DFT results

gaseous MoCl3I by PBE0-D3(BJ)//ωB97X-D3(BJ) (remark: the singlet is spin-contaminated, so the true gap may be twice this) => S–T gap (E_singlet − E_triplet) 34.6 kJ/mol
adsorbed CF₄ on clean RuAl(110), intact molecule, surface coverage 1.00 nm^-2 by r2SCAN+rVV10 => shortest non-bonded adsorbate F to surface Ru distance 3.16 Å, maximum change in C–F bond length upon adsorption 0.004 Å
electron-impact dissociative attachment of ReBr₄ gas forming ReBr₃ and Br⁻ by B2GP-PLYP-D3(BJ)//ωB97X-D3(BJ) (remark: not checked against measurements) => 0 K thermochemical threshold energy -0.32 eV
NTa (P6̄m2, hexagonal), boron trapped by the tantalum vacancy, boron with 2 N in its first coordination shell by r2SCAN (remark: rough, from a coarse k-mesh) => Ω_rel -0.9 Å³